First-principles data

TiSi in Pnma, stoichiometric crystal / r2SCAN + transition-state theory with r2SCAN vibrations (remark: this method missed its lab check on diffusion in compounds; leaves out a mechanism that could be faster; a lower path may exist) / prefactor of the net-transport (not tracer) diffusivity of Ti (along c): 9 cm²/s